Crystal, Case, Functional, Remark, "log10 k_∞ at 100 °C (upper limit, k_∞ in cm³ molecule⁻¹ s⁻¹)", "log10 k_∞ at 200 °C (upper limit, k_∞ in cm³ molecule⁻¹ s⁻¹)", "log10 k_∞ at 300 °C (upper limit, k_∞ in cm³ molecule⁻¹ s⁻¹)", "log10 k_∞ at 400 °C (upper limit, k_∞ in cm³ molecule⁻¹ s⁻¹)"
protonolysis reaction NiHCl(g) + H2(g) → NiH2(g) + HCl(g), -, collision-limit rate theory on ωB97M-V//ωB97X-D3(BJ), "this method missed its lab check on rates; no saddle was found, and the real rate may be far lower; a ground state's spin is unsure; one step's saddle wasn't found in DFT", -27.6, -23.6, -21.0, -19.2
gas-phase ligand exchange ScCp2Cl + Al(CH3)3 → Sc(CH3)CpCl + Al(CH3)2Cp, -, collision-limit rate theory on ωB97M-V//ωB97X-D3(BJ), "not checked against measurements; no saddle was found, and the real rate may be far lower", -28.6, -24.4, -21.6, -19.6
the gas-phase ligand exchange ScH2Br + AlH3 → ScH3 + AlH2Br, -, collision-limit rate theory on ωB97M-V//ωB97X-D3(BJ), "not checked against measurements; no saddle was found, and the real rate may be far lower; the pair may be trapped as a complex", -18.8, -16.7, -15.4, -14.5
gas-phase abstraction SiH(N(CH3)2)3 + Cl → SiH(N(CH2)(CH3))(N(CH3)2)2 + HCl, -, collision theory for hard spheres 5 Å across, "not checked against measurements; no saddle was found, and the real rate may be far lower", -9.4, -9.3, -9.3, -9.3
gas-phase ligand exchange ScCp2Cl + AlH3 → ScHCpCl + AlH2Cp, -, collision-limit rate theory on r2SCAN-D4//ωB97X-D3(BJ), "not checked against measurements; no saddle was found, and the real rate may be far lower; the pair may be trapped as a complex", -25.9, -22.0, -19.4, -17.5
protonolysis reaction Ru(NH2)2Cl2(g) + NH3(g) → Ru(NH2)3Cl(g) + HCl(g), -, collision-limit rate theory on r2SCAN-D4//ωB97X-D3(BJ), "the same calculation in ωB97M-V missed its lab check on rates; no saddle was found, and the real rate may be far lower; the pair may be trapped as a complex", -16.9, -15.4, -14.4, -13.6
gas-phase protolysis Ni(tmeda)Cl2 + HN(CH3)2 → Ni(N(CH3)2)(tmeda)Cl + HCl, tmeda: tetramethylethylenediamine, collision-limit rate theory on r2SCAN-D4//ωB97X-D3(BJ), "the same calculation in ωB97M-V missed its lab check on rates; no saddle was found, and the real rate may be far lower", -30.0, -25.9, -23.2, -21.3
gas-phase protolysis Co(Me-amd)2 + HCl → Co(Me-amd)Cl + HMe-amd, "HMe-amd: N,N'-dimethylacetamidine, Me-amd: N,N'-dimethylacetamidinate", collision theory for hard spheres 5 Å across, "not checked against measurements; no saddle was found, and the real rate may be far lower", -9.4, -9.4, -9.3, -9.3